MgSc5Pt4 (110) (No. 123), 9.4 Å film / r2SCAN+SOC (remark: doubtful) / density of states within about 0.2 eV of the Fermi level: 0.599 states/eV per atom
Y3PdIn5 (No. 157), neutral indium vacancy (V(In)) (12-fold site), 27-atom cell / HSE06 hybrid DFT / density of states within about 0.4 eV of the Fermi level: 0.310 states/eV per atom
Cs2KRbTe4Se2 (No. 8) / optPBE-vdW / energy of mixing from Cs2KRbTe6 and Cs2KRbSe6 in the Cm structure: 44.80 meV/atom
SrAgCu2Sb2 (No. 164) / PET-MAD-S 1.6 (machine-learned potential) / energy of formation: -0.35 eV/atom
CaNbB4, (11-20) slab, about 8 Å thick, with Ba for the outermost Ca / TASK / density of states within about 0.2 eV of the Fermi level: 0.307 states/eV per atom
Ruddlesden–Popper Sr3Ti2O7 / HSE06 hybrid DFT / calculated widest gap near the Fermi level: 3.400 eV / calculated gap between filled and empty levels: 3.400 eV; vs measured: band gap 3.2 eV (layered perovskite)
Mn6CN2 (No. 162), neutral manganese vacancy (V(Mn)), 27-atom cell, from the pure elements / WC (remark: doubtful: it includes the strain energy of another functional's geometry) / defect formation energy: 2.12 eV
ScGaAl (Pnma), (010) surface, 8.1 Å film / DFT (PBEsol) / work function: 4.21 eV
Zr3PtPd2Zn3 (P-62m), (10-10) surface, 6.2 Å film / r2SCAN meta-GGA / work function: 3.73 eV
Ca2Pd6Ge3 (10-10) (No. 189), 18.9 Å film / r2SCAN meta-GGA / density of states within about 0.2 eV of the Fermi level: 0.437 states/eV per atom
CaLaPd4Ga2 (11-20) (No. 187), 4.4 Å film / DFT (PBEsol) / density of states within about 0.2 eV of the Fermi level: 0.576 states/eV per atom
InGeO3 (P-31m), As substituting for Ge, 1 in 6 / r2SCAN meta-GGA / substitution energy: 2.27 eV